formula & space group & case & method & surface energy of the most stable (001) termination in the Ge-rich limit [J m⁻²] & WF of the (001) termination with the lowest surface energy at the Ge-rich chemical potential limit [eV] \\
\hline
CCrGeV & P3̄m1, No. 164 & face: (0 0 1), rich: Ge & r²SCAN & 1.58 & 5.36 \\